Calculations on the neutral Sn vacancy (next to 3 Sc, 6 Sn and 3 Zr) in Sc₃ZrSn₂N₂ (space group #156) (supercell of 32 atoms) with HSEsol yield a mean density of states in a window of roughly ±0.4 eV centred on E_F of 0.362 states/eV per atom.

With mBEEF, we obtain for a neutral H interstitial defect in Ba₂ScSnO₆ (space group #225) (supercell of 30 atoms) a mean density of states in a window of roughly ±0.4 eV centred on E_F of 0.604 states/eV per atom.

Calculations on a Mo substitutional on W in Ta₂W (space group #12) (1/12 substitution) with HSE12s yield a mean density of states in a window of roughly ±0.4 eV centred on E_F of 0.821 states/eV per atom.

With r2SCAN, we obtain for TaAu₄ (space group #12) a mean density of states in a window of roughly ±0.4 eV centred on E_F of 0.607 states/eV per atom.

With rev-vdW-DF2, we obtain for CuAgBiF₈ (space group #8) a ΔH_f of -1.70 eV per atom.

With HISS, we obtain for La₂WMoC₃(010) surface (space group #8) (3.4 Å slab) a vacuum work function of 1.98 eV.

With MACE-MPA-0 (machine-learned potential), we obtain for MoMnFeAl (space group #216) (remark: without LO-TO splitting) a highest Γ-point phonon frequency of 337 cm^-1.

With LC-ωPBE, we obtain for neutral Bi on the Se site (site 2 of 2) in HBiSe₂O₆ (space group #36) (supercell of 60 atoms) (remark: doubtful) a calculated widest gap in the density of states around E_F of 5.741 eV.

With rev-vdW-DF2, we obtain for TiSn₂TaSe₃S₅ (space group #6) a calculated band-gap energy of 0.00 eV.

With r²SCAN+D4, we obtain for the neutral Cu vacancy in KThCuS₃ (space group #63) (36-atom host supercell, chemical potentials taken from the elemental phases) (remark: doubtful: it includes the strain energy of another functional's geometry) an E_form of 1.47 eV.

Calculations on the (100) surface of NaFeF3 (space group Pnma) (5.7 Å film) with r2SCAN yield an E_vac − E_CBM of 2.66 eV.

Calculations on a neutral Te vacancy (next to 2 Cd and 2 Hg) in CdHg2SeTe2 (space group Imm2) (30-atom cell, from the pure elements) with r2SCAN yield an E_form of 1.78 eV.

Calculations on SnPb₂TeO₄Br₂ (space group #38) with MS2 yield a directionally averaged hole effective mass (harmonic mean) of 1.246 m_0.

With PBEsol, we obtain for a Bi substitutional on Sn in NbMoSn₄ (space group #140) (1/16 substitution) a substitutional energy of 0.40 eV.

Calculations on a sheet of CuSe2Cl (space group P21/c) (3 layers) with r²SCAN+D3(BJ) yield an average nearest-neighbor distance of 2.284 angstrom, a z_max − z_min of the atomic positions of 13.00 angstrom and a mean interlayer d-spacing of 5.076 angstrom.

With PBEsol, we obtain for alpha-K₃NiO₂ a largest local magnetic moment (spin contribution) of 0.746 Bohr magnetons.